Within RPBE ΔSCF on r2SCAN+rVV10 geometries, a surface Si atom (bonded to 4 Ni and Si, and to Cl of the adsorbate; level with the adsorbate-free surface's top heavy atom) beside intact adsorbed AlMe2Cl on clean (010) face of orthorhombic NiSi (Pnma, shortest axis b) (adsorbate coverage of 0.89 per nm²) (remark: its lab check passed, but had no case like this; the thin slab distorts; the surface is metastable, as it has a lower form; at best metastable, as a reacted form is lower) is found to have an EB(Si 2p3/2) (EF = 0, calibrated to one experimental line) of 100.25 eV and a binding energy offset of the silicon 2p3/2 photoemission peak from the substrate's own peak of 0.58 eV.

A surface Si atom (bonded to 3 Si, and to Zn of the adsorbate; 0.2 Å below the adsorbate-free surface's top heavy atom) beside reacted ZnMe2 (split into CH3Zn (on Si) and CH3 (on Si)) on bare Si(100), with buckled dimers (p(2×2)) (coverage 0.85 per nm²) was studied in PBEsol ΔSCF on r2SCAN+rVV10 geometries (remark: its lab check passed, but had no case like this; other products may be lower), where its binding energy Eb of the silicon 2p3/2 level with respect to the vacuum level of the surface without adsorbates (calibrated to one measured line) equals 104.06 eV and its binding energy offset of the silicon 2p3/2 photoemission peak from the substrate's own peak equals -0.28 eV.